Hf₄S₃Se₂Te₃ (No. 156)
functional: SCAN+rVV10
density of states N(E) averaged over approximately E_F ± 0.4 eV: 0.351 states/eV per atom

Ta₂Co (No. 140)
functional: r2SCAN+SOC
density of states N(E) averaged over approximately E_F ± 0.4 eV: 0.862 states/eV per atom